Crystal; Case; Method; Remark; Result
amorphous HfO2 with a surface fluorine density of 6.7 nm⁻²; "C atom (bonded to 2 H, C and Al; C-C 1.54 Å, C-Al 1.96 Å) of intact adsorbed AlEt3, coverage 0.84 per nm²"; r²SCAN+rVV10; "one small patch, and a learned potential made the glass; the surface is metastable, as it has a lower form"; "C-H bond distance 1.10 Å; height relative to the topmost heavy atom of the surface before adsorption -0.1 Å"
hydroxylated anatase TiO2(001) at a terminal OH coverage of 4.7 nm⁻²; C atom (bonded to 2 H and 2 C) of intact adsorbed Si(nPr)Cl3, coverage 0.78 per nm²; r²SCAN+rVV10; the real surface's full reconstruction is left out; "C-H bond distance 1.09 Å; smallest bond length d(C–C) 1.52 Å; longest C-C bond distance 1.53 Å; height relative to the topmost heavy atom of the surface before adsorption 2.0 Å"